We ran DFT-r2SCAN on H_i in a-In-Nb-O (In:Nb = 5:1) (average over sites) (remark: a learned potential made the glass; not checked against measurements; the RPA puts such levels lower in energy; single trapped electrons weren't searched, and may be lower in hybrids) and found that its thermodynamic transition level (+1/-1) below EC (only the hydride considered at q = -1) is -0.94 eV. We ran DFT-r2SCAN on Ta migration by the vacancy mechanism in TiSi (Pnma) (on Ti's site, paired with a vacancy of Ti, axes b < c < a) (remark: not checked against measurements) and found that its binding energy of the solute–vacancy pair (positive values mean binding) is 0.12 eV. We ran optB88-vdW on rev-vdW-DF2 geometries on an ordered monolayer of the silanetriol C7H10O3Si (O-H* + R-Si(OH)3 → O-Si(OH)2R* + H2O, R = benzyl) on α-quartz SiO2(0001) with 9.7 geminal silanols per nm² (remark: not checked against measurements; the silanes aren't cross-linked; a small difference, which magnifies errors; at one density or more, includes a rearrangement of the surface) and found that its energy change per molecule added on taking the packing density from 3.25 to 4.87 per nm² (negative if energy is released) is -1.0 eV. We ran PBEsol on r2SCAN geometries on Cl on N's site (0.9 Å into the electrode from the electrode's outer plane that the polarization points towards; nearest its centre are Cl at 0.0 Å, Ti at 2.3 Å and Ti at 2.3 Å) in a stack of TiN(111)/o-Hf0.5Zr0.5O2/TiN(111) heterostructure with extra O at an areal density of 5.6 nm⁻² (remark: atoms' shifts narrowly missed their lab check; one small model of the interface; the oxide has a head-to-head domain wall) and found that its defect-induced N 1s core-level binding energy shift (initial-state approximation, single atom at 3.0 Å from the defect centre, lower-valued of 2 groups there) is -0.03 eV, its initial-state N 1s BE shift due to the defect for the atom with the higher of 2 distinct values 3.0 Å from its center is 0.12 eV, its mean initial-state N 1s core-level shift (CLS) in binding energy due to the defect for 4 atoms at 3.1 Å from its centre (lower in value of 2 inequivalent sets there) is 0.07 eV, its initial-state N 1s BE shift due to the defect for the atom with the higher of 2 distinct values 3.1 Å from its center is 0.15 eV and its defect-induced O 1s BE shift in the initial-state approximation (one atom, 3.1 Å from the defect center) is -0.09 eV.